gaseous NiH(acac), name: (acetylacetonato)hydridonickel by ωB97M-V//ωB97X-D3(BJ) -> anion energy change on optimisation from the neutral molecule's geometry -0.44 eV
gaseous Ni(NH2), name: amidonickel by ωB97M-V//ωB97X-D3(BJ) (remark: a ground state's spin is unsure) -> anion energy change on optimisation from the neutral molecule's geometry -0.08 eV